| Formula | System | Method | Remark | Result |
|---|---|---|---|---|
| silanol-terminated SiO2 (α-cristobalite, (101) face) with 4.9 single ≡Si–OH sites per nm² | C atom (in C8H20MoN3; bonded to N and 3 C; one of 2 alike) of the adsorbed product of the step O-Mo(NtBu)2(NMe2)* + NH3 → O-Mo(NtBu)2(NH2)* + HNMe2 (earlier: Mo(NtBu)2(NMe2)2 binds at O-H and loses NMe2 as HNMe2), areal coverage of 0.61 per square nanometer | r2SCAN ΔSCF on r2SCAN+rVV10 geometries | not checked against measurements; the product may have lower forms | core-level C 1s binding-energy shift (relative to C bonded to N and 3 C in gaseous Mo(NtBu)2(NMe2)2) 0.47 eV; initial-state part of the C 1s shift (relative to C bonded to N and 3 C in gaseous Mo(NtBu)2(NMe2)2) 0.90 eV; final-state (screening) part of the C 1s shift (relative to C bonded to N and 3 C in gaseous Mo(NtBu)2(NMe2)2) -0.43 eV |
| clean (0001) surface of ruthenium | C atom (bonded to 3 C, and to Ru of the surface) of intact adsorbed benzaldehyde, areal coverage of 0.99 per square nanometer | PBEsol ΔSCF on r2SCAN+rVV10 geometries | not checked against measurements | core-level C 1s binding-energy shift (relative to C bonded to 3 C in gaseous benzaldehyde, after adding the adsorbate-free surface's work function) -0.85 eV |
| Si(100)-(2×1), with one OH and one H on each dimer, and every OH on the same side of the row | C atom (bonded to 3 H and Al; one of 2 alike) of intact adsorbed AlMe2(OiPr), coverage 0.85 per nm² | PBEsol ΔSCF on r2SCAN+rVV10 geometries | not checked against measurements | core-level C 1s binding-energy shift (relative to C bonded to 3 H and Al in gaseous AlMe2(OiPr)) -2.41 eV |
| hydroxyl-covered monoclinic HfO2(-111) with OH densities of 2.3 nm⁻² (terminal) and 2.3 nm⁻² (bridging) | C atom (bonded to 3 H and C; one of 3 alike) of intact adsorbed NEt3, areal coverage of 0.76 per square nanometer | PBEsol ΔSCF on r2SCAN+rVV10 geometries | not checked against measurements | core-level C 1s binding-energy shift (relative to C bonded to 3 H and C in gaseous NEt3) -0.13 eV |